DFT results

With transition-state theory on r2SCAN+rVV10 (no better than guessing on published processes), we obtain for the initial uptake of bis(N,N'-diisopropylacetamidinato)cobalt with no inhibitor on bare Cu(111) versus methylated amorphous SiO2 (a model of SiOCH), with 2.8 Si-CH3 and 1.4 OH per nm² (precursor at 10 Pa) (remark: this method missed its lab check on sticking probabilities; first steps on ideal surfaces, not a film's selectivity; one patch of a glass that a learned potential made; the slab may have a lower form; this approach missed its lab check on selectivity; uptake on Cu(111) may be too high) a log10[uptake rate on Cu(111) / uptake rate on SiOCH] at 150 °C of 0.0, a log10[uptake rate on Cu(111) / uptake rate on SiOCH] at 250 °C of 0.4 and a log10[uptake rate on Cu(111) / uptake rate on SiOCH] at 350 °C of 1.4.